Task: estimate the PBE0-D3(BJ)/SMD//B3LYP-D4 result for Ga-O bond breaking by H2O2(aq), without O-O scission, in Ga2O3 modeled as a GaCl2(H2O)-OGa(OH)2(H2O) cluster (3 further explicit waters, etchant at 1 mol/L, a path on which the metal first binds the new group) (remark: this method missed its lab check; includes the metal's uptake of water; the metal may hold too few waters; forms with a further bridge, which can be much lower, were left out).
Answer: complexation free energy at 25 °C (reactant complex minus separated reactants) -11.3 kJ mol⁻¹, ΔG at 25 °C from the separated reactants to the first transition state (Ga–O bond formation with hydrogen transfer) 28.9 kJ mol⁻¹, intermediate free energy referenced to the free reactants (bond not yet broken, entering group other than water bonded to the metal, 25 °C) -9.4 kJ mol⁻¹, ΔG(isolated reactants → transition state 2) for cleavage of the Ga–O bond at 25 °C 36.5 kJ mol⁻¹ and Gibbs free energy of the product complex relative to the separated reactants at 25 °C 11.6 kJ mol⁻¹

Task: estimate the DLPNO-CCSD(T)/CBS//B3LYP-D4 plus ωB97M-V/SMD solvation result for aqueous-phase hydrolytic cleavage of the Si–F bond of Si(OH)3-F with H3O⁺ as the acid (2 further explicit waters, etchant at 1 mol/L, associative path) (remark: this method missed its lab check; probably too high, as the hydronium must stay beside the bond).
Answer: complexation free energy at 25 °C (reactant complex minus separated reactants) 25.1 kJ mol⁻¹, Gibbs free energy change at 25 °C from the separated reactants to transition state 1 (Si-O bond-forming step) 60.6 kJ mol⁻¹, free energy of the adduct intermediate relative to the isolated reactants at 25 °C 58.7 kJ mol⁻¹, Gibbs energy change from the separated reactants to transition state 2 (Si–F bond scission accompanied by 2 hydrogen transfers) at 25 °C 97.4 kJ mol⁻¹ and Gibbs free energy of the product complex relative to the separated reactants at 25 °C 71.2 kJ mol⁻¹